Relaxed structures from a DFT study of an In vacancy near the interface of Al2O3 on In0.5Ga0.5As(110)

They can include metastable forms and reference structures, such as a clean host or a free molecule. Learned potentials proposed many of the starting structures, and made any amorphous part.

A periodic cell (Al120As108Ga60H8In47O180, charge +1), relaxed in HSE06:
523
Lattice="11.849 12.4576 0 -11.849 12.4576 0 0.4713 -0.3127 30.4117" pbc="T T T"
As -4.474 8.247 0.22
As 1.655 8.22 0.203
As 7.371 8.245 0.192
As 1.725 16.583 0.168
As 1.737 20.631 0.215
As 1.638 4.118 0.259
As -10.127 12.393 0.271
As 1.682 12.443 0.32
As -4.036 16.581 0.439
Ga 3.101 6.167 0.526
As 7.848 16.572 0.452
Ga 3.216 18.596 0.539
Ga -2.765 14.35 0.649
Ga -2.931 6.434 0.672
Ga -2.893 10.021 0.734
Ga 8.973 9.999 0.738
Ga 9.116 14.348 0.651
Ga -2.939 18.893 0.665
Ga -9.03 10.257 0.825
Ga 2.758 10.293 0.836
As -4.098 12.275 0.85
As 7.797 12.264 0.846
Ga -9.073 14.53 0.901
Ga 2.833 14.554 0.886
H -3.271 12.288 2.122
H 8.625 12.28 2.117
In 0.294 8.218 2.437
In -11.594 12.32 2.435
In 0.272 16.58 2.354
In 0.318 20.657 2.423
In 0.224 4.103 2.461
In -5.721 8.186 2.535
In 6.067 8.189 2.473
In 0.206 12.362 2.491
In -5.718 16.609 2.513
As -1.373 18.639 2.547
As -1.29 1.97 2.621
As 4.44 6.142 2.617
As -1.376 6.188 2.574
As -1.366 10.244 2.639
As 4.451 10.258 2.614
As -1.325 14.486 2.619
In 6.281 16.55 2.618
As -1.352 22.68 2.641
As -7.392 10.242 2.654
In -5.992 12.402 2.734
In 5.904 12.388 2.703
As -7.399 14.581 2.685
As 4.534 14.568 2.656
As 4.566 18.558 2.651
As -4.12 8.162 4.647
As 7.656 8.189 4.569
As 1.775 8.257 4.611
As 1.758 12.409 4.624
Ga -2.807 14.45 4.642
As -4.156 16.535 4.616
As 1.728 16.578 4.582
Ga -2.775 18.609 4.623
As 1.771 20.665 4.615
Ga -2.716 6.063 4.672
Ga 3.158 6.211 4.713
Ga 9.014 10.241 4.663
Ga -8.787 10.317 4.708
Ga -2.807 10.277 4.663
Ga 3.118 10.335 4.692
As 7.667 12.342 4.675
As -10.174 12.412 4.651
As -4.208 12.372 4.679
Ga -8.81 14.486 4.749
Ga 3.102 14.515 4.696
As 7.913 16.349 4.726
Ga 3.178 18.602 4.674
As 1.668 4.177 4.756
Ga 9.381 14.182 4.827
In 11.507 12.832 6.367
As 0.149 3.974 6.721
As -1.253 6.061 6.745
As 4.524 6.185 6.742
In -5.766 8.239 6.694
In 0.204 8.264 6.682
In 6.114 8.257 6.682
As -7.367 10.331 6.716
As -1.432 10.313 6.714
As 4.511 10.331 6.728
In 0.16 12.407 6.696
In 6.075 12.427 6.739
As -1.443 14.476 6.713
In -5.754 16.546 6.702
In 6.133 16.521 6.662
In 0.141 16.571 6.667
As 4.527 18.599 6.737
As -1.444 18.658 6.708
In 0.136 20.757 6.654
As -1.445 22.864 6.689
In -5.778 12.41 6.773
As -7.381 14.49 6.76
As 4.479 14.495 6.761
As -10.368 12.514 8.523
As 1.672 4.19 8.666
Ga 3.104 6.257 8.745
As -4.131 8.218 8.749
Ga -8.871 10.421 8.677
As 1.715 20.731 8.736
Ga -2.723 6.147 8.83
As 1.738 8.312 8.784
As 7.683 8.252 8.775
Ga -2.806 10.33 8.775
Ga 9.079 10.304 8.766
Ga 3.121 10.372 8.769
As -4.183 12.406 8.835
As 1.737 12.432 8.787
As 7.652 12.373 8.838
Ga -8.857 14.468 8.751
Ga -2.805 14.475 8.793
Ga 3.091 14.516 8.826
As -4.177 16.549 8.79
As 1.713 16.578 8.774
As 7.667 16.577 8.811
Ga -2.805 18.627 8.788
Ga 3.097 18.643 8.759
Ga 8.753 14.472 9.291
As -7.417 10.369 10.711
In 0.173 -0.07 10.786
In 0.132 4.14 10.845
As 4.46 6.17 10.799
In 6.069 8.237 10.84
In -5.795 8.28 10.799
As 4.5 10.331 10.806
As -1.472 10.358 10.845
As -7.466 14.508 10.837
In -5.806 16.543 10.846
As 4.469 18.66 10.812
In 0.145 20.715 10.839
As -1.461 22.795 10.843
As -1.44 6.211 10.927
In 0.15 8.304 10.872
In -5.84 12.449 10.877
In 0.147 12.428 10.873
In 6.032 12.435 10.947
As -1.461 14.496 10.877
As 4.451 14.506 10.911
In 0.146 16.558 10.883
In 6.042 16.583 10.922
As -1.452 18.634 10.875
As -1.417 2.028 11.011
Ga -8.675 10.332 12.828
Ga -2.943 10.376 12.843
Ga 8.927 10.354 12.848
As 1.763 4.106 12.907
Ga 3.116 6.191 12.862
As 7.616 8.236 12.945
As -4.261 8.261 12.931
As 1.768 8.28 12.915
Ga 3.17 10.344 12.877
As -10.093 12.378 12.882
As 1.76 12.389 12.941
Ga -2.87 14.496 12.934
As 1.77 16.564 12.949
Ga -2.85 18.63 12.937
Ga 3.119 18.644 12.877
As 1.765 20.728 12.89
Ga -2.868 6.202 12.976
As -4.285 12.466 12.984
As 7.597 12.453 13.03
Ga -8.737 14.466 12.983
Ga 3.119 14.476 13.03
As -4.252 16.572 12.962
As 7.607 16.587 13.023
Ga 8.974 14.505 13.065
As -7.267 10.41 14.849
In 11.869 12.343 14.844
In 0.091 8.345 14.936
As -1.589 10.309 14.854
As 4.59 10.403 14.885
In -0.002 12.358 14.882
As -1.398 14.521 14.937
In 0.101 20.783 14.919
As -1.572 22.754 14.855
As -1.366 2.052 15.013
In 0.193 4.126 15.012
As -1.42 6.193 14.997
As 4.385 6.177 14.967
In -5.849 8.233 15.04
In 6.011 8.225 15.037
In 0.189 16.57 15.029
As -1.419 18.638 14.979
As 4.381 18.637 14.989
As -7.4 14.469 15.123
In -5.853 16.552 15.066
In 6.002 16.565 15.138
As 4.46 14.476 15.164
In -5.615 12.469 15.292
In 6.229 12.467 15.322
Ga 2.615 6.457 16.685
Ga -8.824 10.31 16.714
Ga 3.019 10.308 16.738
Ga 2.601 18.916 16.699
Ga -2.925 10.283 16.934
Ga 8.928 10.278 16.927
As -10.223 12.376 16.898
As 1.621 12.372 16.917
As -3.964 16.338 16.934
Ga -2.841 6.046 17.015
Ga -9.048 14.504 17.004
Ga 2.799 14.495 17.03
As 7.915 16.312 16.977
Ga -2.839 18.512 16.996
As 1.376 8.487 17.136
As 1.373 20.955 17.127
As -4.281 8.093 17.168
As 7.571 8.092 17.168
Ga -2.327 14.297 17.229
As 1.487 4.268 17.301
Ga 9.597 14.228 17.323
As 1.473 16.714 17.321
As -4.042 12.467 17.428
As 7.812 12.451 17.442
H -7.862 10.411 17.971
H 3.969 10.41 18.005
H -4.754 16.456 18.218
O 3.58 6.635 18.328
O -1.528 9.974 18.297
H 7.121 16.466 18.257
O 3.568 19.091 18.338
O -1.526 22.447 18.293
O -1.099 15.241 18.432
O -1.047 2.82 18.464
O -1.902 17.988 18.838
O -1.891 5.543 18.861
O -8.463 13.916 18.886
O 3.385 13.908 18.902
O 10.471 12.943 19.028
Al -0.527 4.436 19.099
O -1.398 12.903 19.07
O -6.873 16.515 19.141
O 4.968 16.517 19.145
Al -0.562 16.85 19.051
Al -0.873 11.32 19.223
Al 10.973 11.342 19.213
Al -9.755 12.599 19.275
Al 2.089 12.588 19.29
Al 3.791 5.281 19.403
Al 3.781 17.739 19.415
Al 3.855 7.844 19.575
Al -4.825 8.444 19.621
Al 7.034 8.44 19.621
O -6.699 9.025 19.582
O 5.157 9.022 19.584
Al 3.849 20.304 19.58
Al -2.125 9.093 19.733
O -3.812 9.87 19.691
O 8.042 9.867 19.696
O 0.79 11.161 19.729
Al -2.117 21.559 19.728
O 0.787 23.64 19.719
O -3.108 7.654 19.873
Al -0.708 14.251 19.949
O -3.092 20.112 19.865
Al -0.686 1.819 19.966
Al -7.837 15.136 19.988
Al 4.007 15.135 20
O -5.591 11.56 20.074
O 6.258 11.561 20.077
O 2.77 4.083 20.227
O -8.658 11.275 20.238
O 2.767 16.535 20.237
Al -2.858 18.478 20.247
O 1.1 1.356 20.27
Al -2.867 6.023 20.258
O 2.286 8.354 20.345
Al -7.003 10.61 20.339
Al 4.848 10.607 20.34
O 3.191 11.268 20.253
O 1.089 13.808 20.267
O 2.286 20.829 20.344
O 0.701 5.693 20.411
O -5.921 14.749 20.417
O 5.922 14.751 20.422
Al -5.619 16.466 20.404
Al 6.223 16.468 20.405
O 0.72 18.174 20.432
O -4.516 5.377 20.541
O 4.518 6.497 20.517
Al 1.88 10.095 20.539
O -4.51 17.833 20.532
O 4.51 18.958 20.526
Al 1.874 22.568 20.53
O -0.919 3.601 20.742
O -0.579 8.521 20.676
O -0.925 16.053 20.71
O -0.574 20.996 20.672
O -1.789 10.714 20.777
O 10.064 10.739 20.766
Al -3.762 11.188 20.777
Al 8.081 11.192 20.775
Al -5.542 13.126 20.767
Al 6.303 13.128 20.77
Al 0.777 7.384 20.901
Al 0.784 19.857 20.91
O -3.815 12.97 21.122
O 8.033 12.975 21.118
O -5.169 7.943 21.393
O 6.691 7.939 21.392
Al 1.653 4.608 21.492
Al 1.65 17.075 21.495
Al 5.928 6.316 21.604
Al 5.922 18.775 21.609
O 10.657 13.642 21.687
O -1.191 13.654 21.697
O -8.31 14.596 21.67
O 3.531 14.591 21.679
Al 1.85 1.778 21.796
Al 1.837 14.239 21.793
O -2.037 5.925 21.875
O -6.413 16.957 21.919
O 5.427 16.957 21.92
O -2.026 18.38 21.863
Al -0.677 9.93 21.983
Al -0.68 22.399 21.978
O -6.883 10.182 22.111
O 4.969 10.178 22.111
O -6.621 12.863 22.082
O 5.227 12.862 22.085
O 1.179 22.419 22.148
Al -1.651 4.193 22.245
O 1.18 9.946 22.155
Al -2.847 13.858 22.238
Al 9.003 13.857 22.238
Al -1.637 16.646 22.229
O -4.104 10.473 22.406
O 7.746 10.476 22.403
O 1.133 3.194 22.52
O 1.122 15.656 22.517
Al -5.409 9.247 22.554
Al 6.445 9.246 22.551
O -3.109 15.593 22.608
O 8.735 15.589 22.617
O 2.612 5.432 22.717
O 0.56 7.064 22.711
O 2.608 17.889 22.728
O 0.563 19.545 22.722
Al -1.227 7.14 23.007
O -10.446 12.956 22.962
O 1.401 12.957 22.963
Al -7.039 14.422 22.994
Al 4.805 14.42 23.001
Al -1.227 19.602 23.001
Al -0.395 12.871 23.061
Al 11.457 12.871 23.057
O 5.181 6.586 23.17
O -1.429 8.867 23.196
Al -7.101 11.602 23.245
Al 4.747 11.598 23.245
O 5.183 19.042 23.178
O -1.437 21.33 23.185
Al 4.31 5.022 23.336
O -0.815 11.23 23.299
O 11.03 11.234 23.298
Al 4.306 17.48 23.34
O -0.723 4.38 23.718
Al 1.953 9.656 23.721
O -2.915 12.884 23.715
O 8.93 12.886 23.716
O -0.725 16.836 23.715
Al 1.952 22.117 23.714
O 2.877 8.172 23.832
O 2.881 20.636 23.833
Al 1.953 6.61 23.916
O -5.407 14.419 23.884
O 6.436 14.414 23.895
Al 1.953 19.074 23.921
Al -3.901 11.378 23.958
Al 7.945 11.379 23.957
O -7.585 15.865 24.041
O 4.265 15.866 24.047
O -8.66 10.897 24.131
O 3.193 10.889 24.136
Al 7.585 15.744 24.122
Al -4.257 15.75 24.111
O -5.724 8.721 24.185
O 6.126 8.72 24.18
O -5.601 11.685 24.193
O 6.246 11.68 24.195
O -7.771 13.19 24.161
O 4.075 13.184 24.166
Al 0.457 2.985 24.29
Al 0.456 15.444 24.294
O -0.681 1.553 24.363
Al 4.514 7.641 24.4
O -0.677 14.008 24.371
Al 4.514 20.098 24.407
Al -9.513 13.012 24.487
Al 2.332 13.018 24.487
O -1.735 6.696 24.626
Al -1.137 10.033 24.605
O -1.734 19.157 24.619
Al -1.139 22.489 24.6
O -4.929 17.198 24.661
O 6.923 17.195 24.673
O 3.586 6.017 24.906
O 0.688 9.678 24.918
O 3.585 18.479 24.912
O 0.687 22.136 24.912
O 2.05 2.228 24.964
O -2.985 10.273 24.962
O 8.862 10.273 24.958
O 2.051 14.69 24.962
Al -2.35 13.731 25.227
Al 9.497 13.73 25.229
Al -0.624 5.327 25.26
Al -5.842 13.129 25.264
Al 5.995 13.119 25.274
Al -0.623 17.786 25.257
O 0.898 6.385 25.392
O -3.037 15.366 25.352
O 8.81 15.364 25.359
O 0.897 18.846 25.394
Al -8.16 15.231 25.572
Al 3.686 15.236 25.578
O 0.228 3.829 25.847
Al -5.305 8.488 25.902
Al 6.543 8.49 25.897
O 0.231 16.29 25.851
Al -8.538 11.019 25.972
Al 3.312 11.026 25.974
O -9.81 12.247 26.037
O 2.041 12.254 26.04
O -4.133 12.919 25.955
O 7.71 12.917 25.96
O -4.331 6.994 26.081
O -7.037 8.16 26.126
O 4.81 8.161 26.118
O -4.334 19.454 26.07
Al -2.585 19.474 26.149
Al -2.583 7.016 26.16
O -6.931 11.446 26.304
O 4.92 11.457 26.307
O -6.83 14.255 26.332
O 5.008 14.252 26.342
Al 6.842 17.75 26.303
Al -5.009 17.753 26.29
O -1.08 10.302 26.383
O -1.082 22.757 26.377
Al 3.773 5.603 26.636
Al 3.773 18.061 26.64
O 2.989 3.976 26.731
O 2.986 16.437 26.734
O -1.65 5.639 26.764
O 2.515 9.705 26.823
Al 0.65 9.935 26.774
Al -2.873 10.084 26.786
Al 8.975 10.084 26.781
O -1.659 18.092 26.753
O 2.513 22.158 26.822
Al 0.649 22.392 26.768
O -4.719 9.801 26.918
O 7.129 9.802 26.914
O -1.771 13.862 26.877
O 10.081 13.858 26.877
O 5.362 5.43 27.075
Al 1.176 6.8 27.141
O 5.361 17.884 27.08
Al 1.176 19.261 27.143
Al 1.315 3.652 27.223
Al -2.877 15.493 27.154
Al 8.972 15.489 27.162
Al 1.314 16.115 27.239
O -2.405 8.355 27.285
O -2.408 20.812 27.275
O 2.892 6.953 27.43
O 2.892 19.41 27.434
Al 3.73 8.557 27.506
O -4.131 16.747 27.487
O 7.718 16.742 27.503
Al 3.729 21.014 27.515
O 0.3 8.261 27.587
O 0.299 20.72 27.588
Al -6.1 10.718 27.681
Al 5.75 10.718 27.682
Al -3.935 12.785 27.718
Al 7.914 12.781 27.723
O 0.942 1.973 27.822
Al -10.095 12.768 27.814
Al 1.753 12.772 27.818
O 0.936 14.429 27.823
O 0.747 5.244 27.947
O 0.737 17.71 27.947
O -2.783 11.454 27.975
O 0.498 11.45 27.964
O 9.068 11.451 27.974
O 0.495 23.905 27.955
Al 4.957 13.65 28.083
Al -6.889 13.656 28.074
Al -0.766 1.842 28.235
O -8.461 13.014 28.221
O 3.387 12.999 28.241
Al -0.772 14.302 28.237
O -1.452 3.49 28.309
Al -0.989 5.19 28.346
O -5.572 12.319 28.287
O 6.278 12.315 28.294
O -3.813 14.43 28.273
O 8.043 14.424 28.285
O -1.456 15.951 28.312
Al -0.999 17.652 28.337
O -7.112 9.566 28.478
O 4.736 9.563 28.472
Al -1.189 8.238 28.618
Al -1.195 20.693 28.607
Al -1.132 11.467 28.772
Al 10.718 11.462 28.772
Al 6.953 15.747 28.878
Al -4.902 15.756 28.858
O -6.421 15.007 29.029
O 5.435 14.994 29.044
O -1.332 6.586 29.35
O -1.341 19.046 29.34
O -1.272 9.8 29.484
O 10.709 13.146 29.491
O -1.156 13.152 29.495
O -1.268 22.25 29.479
H 4.649 5.833 29.791
H 4.77 18.292 29.808
